| compound | space group | case | measured | theory | result |
|---|---|---|---|---|---|
| rhombohedral Sc2In2N | No. 166 | - | - | r²SCAN with the coupling to phonons | γ (r2SCAN, with SOC correction if any) 9.84 mJ/(mol K²) |
| Na2Er2B2SeO10 | P21/c | - | - | r²SCAN with the gap of HSE06, with independent particles | imaginary refractive index k of the film at 193 nm 0.16; 193 nm refractive index (RI) of the film 1.84 |
| B1 MgO | - | - | longitudinal speed of sound = 9.7 km/s (periclase, 298 K, VRH aggregate from single-crystal moduli), transverse speed of sound = 6.04 km/s (rock salt, 293 K, Hill average of single-crystal constants, resonance), Debye temperature = 936 K (298 K, from elastic constants) | r²SCAN+U+rVV10, from the elastic constants | polycrystalline longitudinal sound velocity 9.88 km s⁻¹; transverse elastic wave velocity v_t of the polycrystalline material 6.17 km s⁻¹; Debye characteristic temperature from elastic data 962 K |
| orthorhombic Ba2Sc2O5 | No. 55 | - | - | HSE06 with spin-orbit coupling where it matters, over all directions | conduction-band effective mass 1.07 m₀ |
| Ag2CdSnTe4 | I-42m | - | - | HSE06 | calculated E_g (direct) 0.57 eV |
| orthorhombic HfTa4B6 | No. 65 | - | - | r²SCAN | modulus of rigidity 235 GPa; E 556 GPa |
| tetragonal Mg3TaIr4 | No. 123 | - | - | r²SCAN | D_calc 14.16 g/cm^3; E_hull (compound itself excluded from the hull) -30 meV atom⁻¹; E_coh 5.82 eV atom⁻¹; density of states at the Fermi level 0.22 per eV per atom |
| tetragonal Zr4Ga5 (001) | No. 139 | - | - | r²SCAN | surface energy 1.63 J/m² |
| monoclinic MgBe2Se3 | No. 9 | - | - | HISS | HISS-predicted energy gap 3.92 eV; calculated excess of the smallest direct bandgap over the fundamental bandgap at the HISS level 0.32 eV |
| hexagonal SrIn5 | No. 191 | - | - | r²SCAN | volume per atom 27.8 Å³/atom |
| tetragonal Ta2Co (312) | No. 140 | no spin | - | r²SCAN | workfunction 4.30 eV |
| monoclinic SrBi2O4 | No. 12 | - | - | r²SCAN+rVV10 with the gap of HSE06, with independent particles | imaginary refractive index k of the film at 193 nm 1.18; 193 nm refractive index (RI) of the film 2.19 |